DFT results

- γ-Mg2GeO4, neutral germanium-site vacancy, in the germanium-rich limit: r²SCAN formation energy before relaxation 13.73 eV, total magnetic moment change ΔM 2 μ_B
- LaFeSi2 (space group Cmcm), neutral lanthanum-site vacancy, in the lanthanum-rich limit: r²SCAN formation energy before relaxation 4.64 eV
- BaSr2MgSi2O8 (space group P-3m1), neutral silicon-site vacancy, in the silicon-rich limit: r²SCAN formation energy before relaxation 15.66 eV, total magnetic moment change ΔM 2 μ_B
- Sr2AuN (space group Cmcm), neutral strontium-site vacancy, 4c position, (x, y, z) = (0, 0.29, 0.25), strontium-rich environment: r²SCAN formation energy before relaxation 4.92 eV
- Ag2BeSnSe4 (space group I-4), neutral Sn vacancy, Sn-rich: r2SCAN+rVV10 formation energy before relaxation 4.90 eV
- Ca3Ni3Si2 (space group Pnma), neutral silicon-site vacancy, 4c position, (x, y, z) = (0.12, 0.25, 0.89), silicon-rich environment: r²SCAN formation energy before relaxation 2.91 eV
- Nb3Au2 (space group I4/mmm), neutral niobium-site vacancy, 4e site (0, 0, 0.4), under Nb-rich conditions: r²SCAN formation energy before relaxation 2.93 eV
- Li4Al3Ge3O12I (space group P-43n), neutral germanium-site vacancy, in the germanium-rich limit: r²SCAN formation energy before relaxation 12.76 eV
- Cr4AlB6 MAB phase, neutral aluminum-site vacancy, in the aluminum-rich limit: r²SCAN formation energy before relaxation 3.17 eV
- spinel MnCr2S4 (space group Fd-3m), neutral chromium-site vacancy, in the chromium-rich limit: r²SCAN formation energy before relaxation 5.58 eV
- A15 Cr3Ir, neutral iridium-site vacancy, in the iridium-rich limit: r²SCAN formation energy before relaxation 3.41 eV
- La2Si2O7 (space group P1), neutral silicon-site vacancy, 1a position, fractional coordinates 0.58, 0.44, 0.36, silicon-rich environment: r²SCAN formation energy before relaxation 15.47 eV, total magnetic moment change ΔM 2 μ_B